Computed values

## β-Si<sub>3</sub>N<sub>4</sub>(0001) surface with 6.0 NH<sub>2</sub> groups and 6.0 NH groups per nm², etch step (*N)SiF3 + H2S(g) → *NH + SiF3(SH)(g) (H2S breaking the last Si-N back bond; once the site has reacted with 2 HF; the site also has a dative bond), 1.50 nm² surface cell
HSE06-D3(BJ)//r²SCAN+rVV10 with a CCSD(T) cluster correction results
remark: not checked against measurements; other bonds change too; the reference surface relaxed to a lower form
reaction energy (from the separated reactants to the separated products): 0.38 eV
reaction energy (from the separated reactants to the adsorbed products, before desorption): -0.40 eV
desorption energy of the gaseous product: 0.78 eV

## the reaction Mo(C6H6)2* → Mo(C6H6)* + C6H6* on Mo(111)
r²SCAN+rVV10//rev-vdW-DF2 results
remark: this method puts whole depositions too far uphill
reaction energy (each species adsorbed separately): -4.49 eV

## unterminated diamond(100) (2×1) with symmetric surface dimers, etch step F2(g) → 2 F (each on 1 C) (F2 breaking its F-F bond), 1.01 nm² surface cell
rev-vdW-DF2//r²SCAN+rVV10 results
remark: not checked against measurements; its electronic state is in doubt; r2SCAN+rVV10's magnetism here may be an artefact
reaction energy (from the separated reactants to the product): -6.66 eV

## reaction cyclo[C(CH3)(NCH3)N(CH3)SiH2]* → SiH2C(CH3)(NCH3)2* on Ni/Si-terminated NiSi(010) (axes b < a < c)
RPBE//rev-vdW-DF2 results
remark: not checked against measurements; a bond is so stretched that an adsorbate may be little more than its pieces
reaction energy (each species adsorbed separately): -0.65 eV

## reaction of adsorbed Al(CH<sub>3</sub>)<sub>2</sub> with adsorbed NiCl<sub>2</sub> to form adsorbed Al(CH<sub>3</sub>)<sub>2</sub>Cl and NiCl on Ni(111)
r²SCAN+rVV10//rev-vdW-DF2 results
remark: this method puts whole depositions too far uphill; a bond is so stretched that an adsorbate may be little more than its pieces; a pose with a barely broken bond is lower
reaction energy (each species adsorbed separately): 0.24 eV

## the reaction RuF5* + Al* → RuF4* + AlF* on Al/Ru-terminated RuAl(110)
r²SCAN+rVV10//rev-vdW-DF2 results
remark: this method puts whole depositions too far uphill; the energy of spin polarization is rev-vdW-DF2's; the slab's lower magnetic state isn't used
reaction energy (each species adsorbed separately): -2.10 eV

## CO<sub>2</sub>(a) → CO(a) + O(a) on the Ir(211) surface with a preadsorbed oxygen density of 9.1 atoms/nm², surface cell area 1.09 nm²
optB88-vdW//rev-vdW-DF2 results
remark: not checked against measurements; the layer rearranges into a higher form than its reference, and a lower one may exist; the layer has a lower arrangement that the search missed; the search may have missed a lower arrangement of the layer
reaction energy (each species adsorbed separately): 0.45 eV

## α-cristobalite SiO<sub>2</sub> (101) slab, NH<sub>2</sub> coverage 4.9 nm⁻², etch step (*O)2SiF2 + HCl(g) → (*O)SiClF2 + *OH (HCl breaking the Si-O back bond; once the site has reacted with 1 HF), 1.63 nm² surface cell
HSE06-D3(BJ)//r²SCAN+rVV10 with a ωB97M-V cluster correction results
remark: not checked against measurements; the surface is metastable, as it has a lower form
reaction energy (from the separated reactants to the product): 0.55 eV